1. Pt2IrO6 [C2/m]: r2SCAN+rVV10 n(Pt 5d) per atom summed over filled states 7.6, normalized first moment of the occupied Pt 5d projected density of states about the VBM -3.95 eV, n(Ir 5d) per atom summed over filled states 6.7, normalized first moment of the occupied Ir 5d projected density of states about the VBM -2.99 eV, n(O 2p) per atom summed over filled states 4.8, normalized first moment of the occupied O 2p projected density of states about the VBM -4.56 eV
2. Ag3PdSc3O8 [C2/m]: r²SCAN electron mass parallel to the b-axis 0.94 mₑ, conduction-band effective mass at 6° from the a axis 1.4 mₑ, effective electron mass at 6° to the ab-plane normal 4.5 mₑ
3. K2PbRh2O6 [C2/m]: r²SCAN band gap E_g neglecting spin-orbit coupling (r2SCAN) 1.39 eV
4. Ca3MgZn [Cmcm]: r²SCAN V_zz(Mg) -0.11 ×10²¹ V/m², electric field gradient asymmetry η at the magnesium nucleus 0.18, modulus of the magnesium nuclear quadrupole coupling e²Qq/h 0.538 MHz, max. NQR freq. (Mg) 0.160 MHz, V_zz(Zn) 0.51 ×10²¹ V/m², electric field gradient asymmetry η at the zinc nucleus 0.07
5. La2InAlO6 [P21/c]: HSE06 theoretical energy band gap 5.73 eV
6. TaVPt6 [P4/mmm]: r²SCAN ε_2 at 0.5 eV excluding the intraband (Drude) term 31, ε_2 at 0.75 eV excluding the intraband (Drude) term 33, ε_2 at 1 eV excluding the intraband (Drude) term 37, ε_2 at 1.25 eV excluding the intraband (Drude) term 40, ε_2 at 1.5 eV excluding the intraband (Drude) term 33, ε_2 at 2 eV excluding the intraband (Drude) term 35
7. Ba3In2Sn9 [Immm]: r²SCAN width of the hyperbolic region 0.00 eV, average interband dielectric loss factor ε″ over the 800–2500 nm band 51
8. Zn2Ta2O7 [C2/c]: r2SCAN + SOC E_g (r2SCAN+SOC) 4.22 eV